Simulation summary

* Ru at the Σ11 (332)[1-10] symmetric tilt grain boundary of fcc Cu, one solute per 1.20 nm² of GB, occupying the most loosely packed Cu site: r2SCAN (remark: this method missed its lab check) impurity segregation energy with respect to the substitutional position in bulk Cu (negative = attractive) -0.06 eV
* pentatitanium trisilicide (10-11) [No. 193], outer planes as cut: Ti2/Si/Ti/TiSi at depths of 0.0/0.6/0.7/1.0 Å: r2SCAN+rVV10//rev-vdW-DF2 (remark: not checked against measurements) E_surf (at mid-range chemical potentials) 2.5 J m-2